MS-PBEl predicts that Sc₂InBSb₄ (space group P4̄m2) (remark: doubtful: it includes the strain energy of another functional's geometry) has a formation energy of 0.1 eV/atom.

r2SCAN gives NbHf₂Ge₂ (space group P4/mbm) a formation energy of -0.7 eV/atom.

PET-OMAD-S (machine-learned potential) gives Ru₂BaSiP (space group I4mm) a formation energy of -0.8 eV/atom.

PET-OMat-S (machine-learned potential) gives Pb₁₃Sn₂Si (space group P3m1) a formation energy of 0.3 eV/atom.

HSE06 gives Ti2NbAl5 (space group I4/mmm) (remark: doubtful: it includes the strain energy of another functional's geometry) a formation energy of -0.5 eV/atom.

PBEsol predicts that AlNi₄Y₂Si₃ (space group P4̄m2) has a formation energy of -0.9 eV/atom.

PET-OMat-S (machine-learned potential) predicts that AlZnAg₂Sc₄ (space group R3̄m) has a formation energy of -0.3 eV/atom.

r2SCAN gives SnMgCl₆ (space group P312) a formation energy of -1.5 eV/atom.

vdW-DF-C09 gives AlCuIr₂ (space group P4/mmm) a formation energy of -0.4 eV/atom.

r2SCAN predicts that Pb₅Se₄Te (space group P3m1) (remark: doubtful: it includes the strain energy of another functional's geometry) has a formation energy of -0.5 eV/atom.

vdW-DF2 gives Al₂SiO₅ (space group Pnnm) (remark: doubtful: it includes the strain energy of another functional's geometry) a formation energy of -3.2 eV/atom. In the lab, it shows a formation enthalpy of -2587.5 kJ/mol (andalusite, 298.15 K).

MACE-MPA-0 (machine-learned potential) predicts that Mn₈PtPdCo₂ (space group C2/m) has a formation energy of 0.0 eV/atom.

HSE06 predicts that W₂V₆Ti₃Ta (space group R3̄m) (R-3m order with 12% unlike pairs) (remark: doubtful: it includes the strain energy of another functional's geometry) has a formation energy of 0.0 eV/atom.

MS2 gives Pd₅Ni₅Ta₂ (space group Pmmm) (remark: doubtful: it includes the strain energy of another functional's geometry) a formation energy of -0.2 eV/atom.

r²SCAN+D3(BJ) predicts that V₂CoS₆ (space group C2/m) has a formation energy of -0.8 eV/atom.

MACE-MPA-0 (machine-learned potential) predicts that Sn₃In₂Ni₃ (space group R3̄m) has a formation energy of 0.2 eV/atom.